rev-vdW-DF2 gives CHCHO on Mo(321) a shortest bond from adsorbate C to surface Mo of 2.17 Å, a shortest bond from adsorbate O to surface Mo of 2.09 Å, a C-H bond length within the adsorbate of 1.10 Å, a C-C bond length within the adsorbate of 1.41 Å and a C-O bond length within the adsorbate of 1.40 Å.